Calculated properties

a free-standing (001) film of 6 cation layers cut from monoclinic (P21/c) Hf0.5Zr0.5O2, Hf and Zr in alternate planes, 2×1 cell, bare, doped with 2 Ga for Hf and 1 O vacancy per 53 Å² cell, dopants in the second cation layer at the face with the lower vacuum level before doping by one-shot HSE06 on r2SCAN+rVV10 orbitals and geometries (remark: not checked against measurements; includes a lasting rearrangement of the host) => solution energy per gallium atom from β-Ga$_{2}$O$_{3}$, releasing monoclinic HfO$_{2}$ 0.539 eV per Ga